Compound, Space group, Theory, Result, experimental value
monoclinic RbAuS, #15, r2SCAN+rVV10, density 5.17 g/cc; ΔE vs. competing phases 48 meV/atom; crystal binding energy relative to isolated atoms 3.38 eV/atom, -
cubic PdHgSn, #216, r2SCAN, density 10.63 g/cc; crystal binding energy relative to isolated atoms 2.82 eV/atom; density of states at the Fermi energy 0.443 per eV per atom, -
cubic Li₄Fe₃O₈, #213, r2SCAN+U, density 3.86 g/cc; ΔE vs. competing phases 60 meV/atom, -
monoclinic H₂SiO, #11, r2SCAN+D4, density 1.51 g/cc; ΔE vs. competing phases 80 meV/atom, -
Tl2O3, Pmma, r2SCAN, density 10.11 g/cc; ΔE vs. competing phases 60 meV/atom; crystal binding energy relative to isolated atoms 3.26 eV/atom; density of states at the Fermi energy 0.07 per eV per atom, "Tl2O3 (Ia-3): density 10.038 g/cm³ (273 K, vacancy-containing, oxygen-deficient sample), cohesive energy 3.12 eV per atom (heats of formation)"
monoclinic Mg₂CdAs₂, #8, r2SCAN+rVV10, density 4.77 g/cc; ΔE vs. competing phases 43 meV/atom; crystal binding energy relative to isolated atoms 2.74 eV/atom, -
triclinic Fe₃OCl₆, #2, r2SCAN+U+rVV10, density 3.17 g/cc, -
cubic GdAu₄In₃, #229, PBE, density 12.15 g/cc; ΔE vs. competing phases 117 meV/atom; crystal binding energy relative to isolated atoms 3.21 eV/atom; density of states at the Fermi energy 0.48 per eV per atom, -
hexagonal YCu₂, #191, r2SCAN, density 6.57 g/cc; ΔE vs. competing phases 7 meV/atom; crystal binding energy relative to isolated atoms 4.21 eV/atom; density of states at the Fermi energy 0.51 per eV per atom, -
SeOF2, Pca21, r2SCAN+D4, density 3.50 g/cc; ΔE vs. competing phases -42 meV/atom, -
La6OsCd2, Immm, r2SCAN, density 7.19 g/cc; ΔE vs. competing phases 41 meV/atom; crystal binding energy relative to isolated atoms 3.99 eV/atom; density of states at the Fermi energy 1.09 per eV per atom, -
Ca2Zn3Al, R-3m, PBE, density 4.10 g/cc; ΔE vs. competing phases 11 meV/atom; crystal binding energy relative to isolated atoms 2.06 eV/atom; density of states at the Fermi energy 0.42 per eV per atom, -